First-principles data

compound & symmetry & case & method & remark & result \\
\hline
sulvanite-type Cu3TaSe4 & - & temperature: 300, bands: hse06, carriers: electrons, doping: 19 & strained cells' levels (r2SCAN, without spin-orbit coupling) & - & deformation potential constant E_1 for electrons 2.5 eV \\
ordered Zr0.5Ti0.5Se2 & P2/m & - & r2SCAN+rVV10 & - & density 5.28 g cm⁻³; energy of cohesion 5.03 eV per atom; density of states at the Fermi energy 0.026 per eV per atom \\
RbGeBr3 & R3c & - & r²SCAN & - & high-frequency dielectric constant 5.07 \\
α-AlH3 & - & - & r²SCAN & - & magnetic moment 0.00 Bohr magnetons per atom \\
AgHg2AsBr2 & I-42d & - & r²SCAN & - & maximum eigenvalue of the hole effective-mass tensor 1.42 m_0; VB1–VB2 splitting at the VBM 0.57 eV; smallest splitting between the lowest and next conduction bands near the conduction band minimum 2.90 eV; minimum VB1–VB2 splitting over states near the VBM 0.49 eV; absolute CBM offset between spin channels 0.00 eV; depth of the highest opposite-spin valence state below the valence band maximum 0.00 eV \\
NaAlGeO4 & P63 & - & r2SCAN+rVV10 & without LO-TO splitting & highest optical phonon frequency at Γ 1010 cm-1 \\
Mg4Pt5ZnGe5 & I-4 & - & PBEsol & - & magnetic moment 0.00 Bohr magnetons per atom \\
RbScO2 & I-42d & - & HSE06 & - & ΔH_f -2.77 eV per atom \\
CaMg2GaN3 & Imm2 & - & r²SCAN & - & average volume per atom 13.5 A^3/atom \\
BaMg2PdPt & I4mm & - & LDA & - & average volume per atom 21.6 A^3/atom \\
Ba3SrPd2 & P-3m1 & - & PBEsol & - & average volume per atom 41.8 A^3/atom \\
ScAlCO & R-3m & - & an independent-particle absorption spectrum (r2SCAN+rVV10, shifted to HSE06's gap) & - & photovoltaic efficiency limit for an absorber thickness of 100 nm 1.9 %; birefringence Δn at 589 nm 0.167; refractive index at 589 nm 2.88; computed energy of the absorption threshold above the fundamental gap 1.73 eV \\